First-principles data

We ran DFT (PBE) on Pb$_2$SnTiO$_6$ (#99) and found that its lowest zone-center optical phonon frequency (negative if imaginary) is 22.16 1/cm.
When Al2NP (R3m) (+1% uniaxial strain along [1-100]) is calculated with PET-MAD-S 1.6 (machine-learned potential), the lowest zone-center optical phonon frequency (negative if imaginary) is 167.0 1/cm.
When Re$_2$CoB$_2$ (#127) is calculated with SevenNet-0 (machine-learned potential), the lowest zone-center optical phonon frequency (negative if imaginary) is 13.21 1/cm.
When beta-trimagnesium diarsenide is calculated with DFT (r2SCAN), the lowest zone-center optical phonon frequency (negative if imaginary) is 113.1 1/cm.
When cadmium diarsenide (#98) (+1% biaxial strain in the (001) plane) is calculated with CHGNet 0.3.0 (machine-learned potential), the lowest zone-center optical phonon frequency (negative if imaginary) is 37.73 1/cm.
When LuAl$_3$O$_6$ (#146) (on the lattice of GaAl3O6) is calculated with DFT (PBEsol), the lowest zone-center optical phonon frequency (negative if imaginary) is 166.1 1/cm, the ε$_∞$ (isotropic average) is 3.590, the long-wavelength refractive index n$_∞$ averaged over polarisation directions is 1.895 and the signed birefringence (n$_ε$ − n$_ω$) is -0.024.
When YScAlN$_3$ (#156) is calculated with DFT (PBE), the lowest zone-center optical phonon frequency (negative if imaginary) is 139.3 1/cm and the ε$_∞$ (isotropic average) is 9.414.
When Cd$_2$HgS$_3$ (#156) is calculated with DFT (LDA), the lowest zone-center optical phonon frequency (negative if imaginary) is 26.41 1/cm.
We ran rev-vdW-DF2 on boron monophosphide (#187) (-2% biaxial strain in the (0001) plane) and found that its lowest zone-center optical phonon frequency (negative if imaginary) is 43.42 1/cm.
When LuSc$_6$AlN$_8$ (#25) is calculated with MACE-MPA-0 (machine-learned potential), the lowest zone-center optical phonon frequency (negative if imaginary) is -166.6 1/cm.
When Na2TaAsO6 (R-3) is calculated with DFT (PBE), the lowest zone-center optical phonon frequency (negative if imaginary) is 70.67 1/cm.
We ran SevenNet-l3i5 (machine-learned potential) on NiAuCu$_2$Sn$_4$ (#156) and found that its lowest zone-center optical phonon frequency (negative if imaginary) is 44.01 1/cm.
We ran SevenNet-0 (machine-learned potential) on LiBeAs (P4/nmm) (+2.25% biaxial strain in the (110) plane) and found that its lowest zone-center optical phonon frequency (negative if imaginary) is 70.98 1/cm.
We ran DFT (PBEsol) on disodium metasilicate (#36) (+2% biaxial strain in the (010) plane, other dimensions held) and found that its lowest zone-center optical phonon frequency (negative if imaginary) is 135.9 1/cm, its ε$_∞$ (isotropic average) is 2.442 and its long-wavelength refractive index n$_∞$ averaged over polarisation directions is 1.563. When unstrained Na2SiO3 (Cmc21) is measured, the refractive index is 1.52 (298 K, solid).
When ZrGeSiS$_6$ (#3) is calculated with SevenNet-l3i5 (machine-learned potential), the lowest zone-center optical phonon frequency (negative if imaginary) is -63.80 1/cm.
When ordered Sn$_{0.5}$Si$_{1.5}$GeC (#156) is calculated with revPBE+D3(BJ), the lowest zone-center optical phonon frequency (negative if imaginary) is 56.31 1/cm.